Calculated properties

Ru(CO)$_{2}$ on CO-precovered Ru(0001) (7.9 CO/nm²) (slab cell with a surface area of 1.02 nm²) was studied in rev-vdW-DF2 (remark: this method missed its lab check on clean surfaces; an adsorbed state may be short-lived), where its formation energy relative to Ru(s), CH$_{4}$(g), H$_{2}$O(g) and H$_{2}$(g) equals 3.87 eV and its ΔE$_{ads}$ relative to the clean surface (positive = weaker adsorption) equals 1.07 eV. oxygen vacancy near the SiO$_{2}$/Si(001) interface (in a-SiO$_{2}$ 0.6 Å from interface 2, at a site bound to 2 Si, Fermi energy at the Si valence-band edge, against the isolated O$_{2}$ molecule) was studied in HISS (remark: one site in one model; not checked against measurements), where its E$_{f}$ (q = +2) equals 7.45 eV, its E$_{f}$ (q = +1) equals 7.39 eV and its E$_{f}$ (q = 0) equals 6.02 eV.